the gas-phase protolysis Ni(dmap)2 + CH3OH → Ni(CH3O)(dmap) + Hdmap, Hdmap: 1-dimethylamino-2-propanol, dmap: 1-dimethylamino-2-propoxide; ωB97X-D3(BJ); internuclear separation of the reacting Ni–O bond in the first reactant: 1.84 angstrom; Mayer bond index for the Ni-O bond that reacts in the first reactant: 1.19; Hirshfeld partial charge on the Ni atom of the first reactant: 0.17 e; length of the hydrogen–oxygen bond that reacts in the second reactant: 0.96 angstrom; Mayer bond order (MBO) of the reactive H–O bond in the second reactant: 0.98
gas-phase protolysis Ni(dmap)2 + N2H4 → Ni(NH2NH)(dmap) + Hdmap, Hdmap: 1-dimethylamino-2-propanol, dmap: 1-dimethylamino-2-propoxide; ωB97X-D3(BJ); internuclear separation of the reacting Ni–O bond in the first reactant: 1.84 angstrom; Mayer bond index for the Ni-O bond that reacts in the first reactant: 1.19; Hirshfeld partial charge on the Ni atom of the first reactant: 0.17 e; length of the hydrogen–nitrogen bond that reacts in the second reactant: 1.02 angstrom; Mayer bond order (MBO) of the reactive H–N bond in the second reactant: 0.99